First-principles data

r2SCAN+rVV10 predicts that P-6m2 MoC(10-10) on C2/m Al2O3(100) has a shortest distance across the interface of 2.08 angstrom and a potential step due to the interface dipole of 0.297 eV.
r2SCAN+rVV10 gives FeCo(110) on top of tetragonal BaTiO$_{3}$(110) a shortest distance across the interface of 2.06 angstrom and a potential step due to the interface dipole of 1.36 eV.